First-principles data

| crystal | space group | method | result |
|---|---|---|---|
| K<sub>2</sub>SnP<sub>2</sub> | Ibam, #72 | r²SCAN+rVV10 | electron mass (along c) 0.83 m_e; electron mass (along a) 1.2 m_e; electron mass (along b) 1.5 m_e |
| CeGdZn<sub>2</sub>As<sub>2</sub>O<sub>2</sub> | P4mm, #99 | r2SCAN | electrons per atom (filled shells, Gd 4f) 7.1; band centre from the valence band top (filled shells, Gd 4f) -5.78 eV; electrons per atom (filled shells, Zn 3d) 10; band centre from the valence band top (filled shells, Zn 3d) -8.30 eV; electrons per atom (filled shells, As 4s) 1.7; band centre from the valence band top (filled shells, As 4s) -11.64 eV |
| CsTiBr3 | C2/m | r²SCAN+U+rVV10 | distance to the next valence band of its spin 0.01 eV |
| CuTaPS5 | P-1 | r²SCAN + SOC | valence spin splitting 0.00 meV; valence spin splitting coefficient α 0.00 eV Å; conduction spin splitting 0.00 meV; conduction spin splitting coefficient α 0.00 eV Å |
| ScPd<sub>4</sub>In<sub>3</sub> | I4/mmm, #139 | r2SCAN | plasma frequency 5.48 eV; rms Fermi velocity 7.75 ×10⁵ m/s; resistivity times mean free path 13.2 ×10⁻¹⁶ Ω m²; lowest plasma frequency 3.94 eV; highest plasma frequency 6.10 eV; resistivity times mean free path along best axis 11.0 ×10⁻¹⁶ Ω m² |
| Zr3Co6Ge2 | Im-3m | r2SCAN | field gradient Vzz (Zr) 0.78 ×10²¹ V/m²; field gradient's asymmetry (Zr) 0.00; quadrupole coupling size (Zr) 3.30 MHz; highest NQR line (Zr) 0.991 MHz; field gradient Vzz (Co) 1.76 ×10²¹ V/m²; field gradient's asymmetry (Co) 0.82 |
| AuIrS<sub>2</sub> | C2/c, #15 | r²SCAN shifted to the HSE06 gap | calculated onset above band gap 0.17 eV; onset of direct absorption at 10 per μm 2.10 eV; direct absorption at 589 nm 10 per μm; efficiency of an ideal solar cell 0.5 μm thick by direct absorption 26.2 % |
| EuSn<sub>3</sub> | Pm-3m, #221 | r2SCAN | interband ε2 (0.5 eV) 143; interband ε2 (0.75 eV) 103; interband ε2 (1 eV) 80; interband ε2 (1.25 eV) 57; interband ε2 (1.5 eV) 43; interband ε2 (2 eV) 25 |
| Pd<sub>3</sub>Pt<sub>3</sub>Cu<sub>2</sub> | Pmmm, #47 | r2SCAN | reflectance (450 nm) 69 %; reflectance (550 nm) 70 %; reflectance (633 nm) 74 %; reflectance (650 nm) 74 % |
| potassium perbromate | Pnma, #62 | r2SCAN | electron density of states mass 0.81 m_e; effective density of conduction states at 300 K 1.8e+19 per cm³; distance to the next conduction band 0.47 eV; hole mass 10 m_e; hole density of states mass 15 m_e; effective density of valence states at 300 K 1.4e+21 per cm³ |
| Cs<sub>2</sub>OsP<sub>2</sub> | Ibam, #72 | r²SCAN+rVV10 | mean Bader charge (Cs) 0.72 e; mean Bader charge (Os) -0.12 e; mean Bader charge (P) -0.66 e |
| Na<sub>3</sub>ScNp<sub>2</sub>S<sub>6</sub> | C2/m, #12 | r2SCAN | electron mass (along b) 0.34 m_e; electron mass (along a) 0.38 m_e; electron mass (normal to the ab plane) 0.89 m_e |
| dilithium oxalate | P2<sub>1</sub>/c, #14 | r2SCAN | hole mass (along b) 1.7 m_e; hole mass (at 3° from a) 8.3 m_e; hole mass (at 3° from the normal to the ab plane) 34 m_e |
| BaCuScSe<sub>3</sub> | P2<sub>1</sub>/m, #11 | r²SCAN+rVV10 | nearest neighbours (Cu–Se) 2.45 Å; nearest neighbours (Sc–Se) 2.67 Å; nearest neighbours (Ba–Se) 3.23 Å |
| Ca<sub>2</sub>CoSi<sub>2</sub> | C2/m, #12 | r2SCAN | energy of formation -0.5 eV per atom |
| Cu<sub>6</sub>Zn<sub>8</sub>Ga | R-3, #148 | r2SCAN | plasma frequency 6.85 eV; rms Fermi velocity 8.90 ×10⁵ m/s; resistivity times mean free path 10.1 ×10⁻¹⁶ Ω m²; lowest plasma frequency 6.59 eV; highest plasma frequency 6.98 eV; resistivity times mean free path along best axis 10.0 ×10⁻¹⁶ Ω m² |